Simulation summary

Crystal, System, Method, Remark, Result
bare TiN(100), "reaction C4H7O2* + H2 → nPrCOOH + H* at a full inhibitor layer of butanoic acid (bound by nPrCOOH → C4H7O2* + ½ H2; 5.6 per nm²), 1.78 nm² cell, gas at 10 Pa", transition-state theory on r2SCAN+rVV10, this method missed its lab check on layers' densities and losses; other bonds change too; the loss may only thin the layer, "log₁₀ of the net reaction rate per surface site (s⁻¹) at 150 °C, side reactions ignored -28.0; log₁₀ of the net reaction rate per surface site (s⁻¹) at 250 °C, side reactions ignored -22.0; log₁₀ of the net reaction rate per surface site (s⁻¹) at 350 °C, side reactions ignored -18.0; log₁₀ of the net reaction rate per surface site (s⁻¹) at 450 °C, side reactions ignored -15.1"
pristine Mo(110), "reaction MoO2Cl2 → MoO2Cl* + Cl* at a full inhibitor layer of phenylphosphonic acid (bound by PhPO3H2 → PC6H6O3* + ½ H2; 2.0 per nm²), less one molecule per cell,, 10 Pa gas pressure, 1.54 nm² cell", transition-state theory on rev-vdW-DF2//r2SCAN+rVV10, not checked against measurements; an upper limit; with estimated vibrations, "log₁₀ of the net reaction rate per surface site (s⁻¹) at 250 °C, side reactions ignored 4.2; log₁₀ of the net reaction rate per surface site (s⁻¹) at 400 °C, side reactions ignored 4.2; log₁₀ of the net reaction rate per surface site (s⁻¹) at 550 °C, side reactions ignored 4.1"
pristine Cu(111), "reaction HfCp(NMe2)3 → C11H22HfN3* + H* (by C-H scission; HfCp(NMe2)3 = (cyclopentadienyl)tris(dimethylamido)hafnium) at a full inhibitor layer of butanoic acid (bound by nPrCOOH → C4H7O2* + ½ H2; 6.1 per nm²), 10 Pa gas pressure, 1.48 nm² cell", transition-state theory on rev-vdW-DF2//r2SCAN+rVV10, "not checked against measurements; a surface atom is drawn up, over an unknown barrier; from a constrained structure, not a true saddle; the final products' energy is unknown; the inhibitors move aside, over an unknown barrier; with estimated vibrations", "log₁₀ of the net reaction rate per surface site (s⁻¹) at 150 °C, side reactions ignored -38.3; log₁₀ of the net reaction rate per surface site (s⁻¹) at 250 °C, side reactions ignored -31.5; log₁₀ of the net reaction rate per surface site (s⁻¹) at 350 °C, side reactions ignored -26.8"
alpha-cristobalite SiO2(101) with 4.9 surface hydroxyls per nm² present as single silanols, "reaction O-H* + Hf(MeCp)2Me(OMe) → O-Hf(MeCp)2Me* + MeOH (Hf(MeCp)2Me(OMe) = methoxo(methyl)bis(methylcyclopentadienyl)hafnium), 10 Pa gas pressure, 1.63 nm² cell", transition-state theory on ωB97M-V//r2SCAN+rVV10, r2SCAN+rVV10 missed its lab check on sticking probabilities, "log₁₀ of the net reaction rate per surface site (s⁻¹) at 150 °C, side reactions ignored 3.9; log₁₀ of the net reaction rate per surface site (s⁻¹) at 250 °C, side reactions ignored 2.6; log₁₀ of the net reaction rate per surface site (s⁻¹) at 350 °C, side reactions ignored 1.5; log₁₀ of the net reaction rate per surface site (s⁻¹) at 450 °C, side reactions ignored 0.6"
"β-Si3N4(0001) with 6.0 OH and 6.0 NH per nm², carrying the product of O-H* + RuCpEt(CO)2 → O-Ru(C5H5)(CO)2* + C2H6", "reaction Ru(C5H5)(CO)2* + H2 → RuH(C5H5)(CO)2* + H* (with that H on an atom that held the fragment), 10 Pa gas pressure, 1.50 nm² cell", transition-state theory on ωB97M-V//r2SCAN+rVV10, "not checked against measurements; a by-product's leaving isn't counted; a product has no bond to the surface, and might desorb; other bonds change too; the slab has a lower form", "log₁₀ of the net reaction rate per surface site (s⁻¹) at 150 °C, side reactions ignored -13.4; log₁₀ of the net reaction rate per surface site (s⁻¹) at 250 °C, side reactions ignored -10.1; log₁₀ of the net reaction rate per surface site (s⁻¹) at 350 °C, side reactions ignored -7.9; log₁₀ of the net reaction rate per surface site (s⁻¹) at 450 °C, side reactions ignored -6.4"
amorphous HfO2 with 6.7 OH/nm², "reaction O-H* + Hf(NMe2)4 → O-Hf(NMe2)3* + HNMe2 (Hf(NMe2)4 = tetrakis(dimethylamido)hafnium) at a full inhibitor layer of phenylphosphonic acid (bound by PhPO3H2 + OH* → PC6H5O3* + H* + H2O; 3.3 per nm²), 10 Pa gas pressure, 1.19 nm² cell", transition-state theory on HSE06-D3(BJ)//r2SCAN+rVV10, "not checked against measurements; a lower path may exist; a surface atom is drawn up, over an unknown barrier; one patch of a glass that a learned potential made; with estimated vibrations", "log₁₀ of the net reaction rate per surface site (s⁻¹) at 150 °C, side reactions ignored -26.3; log₁₀ of the net reaction rate per surface site (s⁻¹) at 250 °C, side reactions ignored -22.3; log₁₀ of the net reaction rate per surface site (s⁻¹) at 350 °C, side reactions ignored -19.5"
pristine W(110), "reaction C4H7O* + H2O → C4H8O + OH* at a full inhibitor layer of butanoic acid (bound by nPrCOOH → C4H7O* + O* + ½ H2; 4.0 per nm²), 10 Pa gas pressure, 1.48 nm² cell", transition-state theory on r2SCAN+rVV10, this method missed its lab check on layers' densities and losses; the loss may only thin the layer, "log₁₀ of the net reaction rate per surface site (s⁻¹) at 150 °C, side reactions ignored -4.8; log₁₀ of the net reaction rate per surface site (s⁻¹) at 250 °C, side reactions ignored -2.0; log₁₀ of the net reaction rate per surface site (s⁻¹) at 350 °C, side reactions ignored -0.8; log₁₀ of the net reaction rate per surface site (s⁻¹) at 450 °C, side reactions ignored 0.1"
pristine Ru(0001), "reaction NiCp2 → C10H9Ni* + H* (by C-H scission; NiCp2 = bis(cyclopentadienyl)nickel) at a full inhibitor layer of (dimethylamino)trimethylsilane (bound by SiMe3(NMe2) → SiC5H14N* + ½ H2; 1.9 per nm²), 10 Pa gas pressure, 1.57 nm² cell", transition-state theory on optB88-vdW//r2SCAN+rVV10, "not checked against measurements; assumes that the H is carried off; from a constrained structure, not a true saddle; the inhibitors move aside, over an unknown barrier; the top may be a constrained point on the way into the layer; with estimated vibrations", "log₁₀ of the net reaction rate per surface site (s⁻¹) at 150 °C, side reactions ignored -1.1; log₁₀ of the net reaction rate per surface site (s⁻¹) at 250 °C, side reactions ignored -1.1; log₁₀ of the net reaction rate per surface site (s⁻¹) at 350 °C, side reactions ignored -1.0"
Si(100)-(2×1) with one Si–OH and one Si–H per dimer and all Si–OH sites along the same edge of the row, "reaction Si-H* + MoCl5 → Si-Cl* + MoHCl4, 10 Pa gas pressure, 1.18 nm² cell", transition-state theory on r2SCAN+rVV10, "this method missed its lab check on sticking probabilities; a lower path may exist; a lower, reacted state exists; includes a surface proton's move; with estimated vibrations", "log₁₀ of the net reaction rate per surface site (s⁻¹) at 150 °C, side reactions ignored -0.2; log₁₀ of the net reaction rate per surface site (s⁻¹) at 250 °C, side reactions ignored 2.6; log₁₀ of the net reaction rate per surface site (s⁻¹) at 350 °C, side reactions ignored 2.8; log₁₀ of the net reaction rate per surface site (s⁻¹) at 450 °C, side reactions ignored 2.4"
"Cu2O(100) with 5.6 bridging OH per nm² (a model of copper's native oxide), carrying the product of CoCp(CO)2 → C7H4CoO2* + H* (by C-H scission)", "reaction Co(CO)2(C5H4)* + H2 → Co(CO)(C5H4)(H2)* + CO (with the co-reactant's H-H bond parted), 10 Pa gas pressure, 1.43 nm² cell", transition-state theory on r2SCAN+rVV10, "not checked against measurements; a higher saddle may lie on the way; a spin crossing wasn't calculated; an approximate top, which may be no true saddle; its electronic state is in doubt; the precursor's own reaction is doubtful; with estimated vibrations", "log₁₀ of the net reaction rate per surface site (s⁻¹) at 150 °C, side reactions ignored -16.2; log₁₀ of the net reaction rate per surface site (s⁻¹) at 250 °C, side reactions ignored -12.3; log₁₀ of the net reaction rate per surface site (s⁻¹) at 350 °C, side reactions ignored -9.7; log₁₀ of the net reaction rate per surface site (s⁻¹) at 450 °C, side reactions ignored -7.8"
amorphous Al2O3 with 7.2 OH/nm², "reaction C4H11O3Si* + H2 → Si(nBu)(OH)3 + H* at a full inhibitor layer of butyltrihydroxysilane (bound by Si(nBu)(OH)3 + OH* → SiC4H11O3* + H2O; 3.6 per nm²), 10 Pa gas pressure, 1.11 nm² cell", transition-state theory on r2SCAN+rVV10, this method missed its lab check on layers' densities and losses; one patch of a glass that a learned potential made; the slab has a lower form, "log₁₀ of the net reaction rate per surface site (s⁻¹) at 150 °C, side reactions ignored -25.3; log₁₀ of the net reaction rate per surface site (s⁻¹) at 250 °C, side reactions ignored -19.7; log₁₀ of the net reaction rate per surface site (s⁻¹) at 350 °C, side reactions ignored -16.2; log₁₀ of the net reaction rate per surface site (s⁻¹) at 450 °C, side reactions ignored -13.8"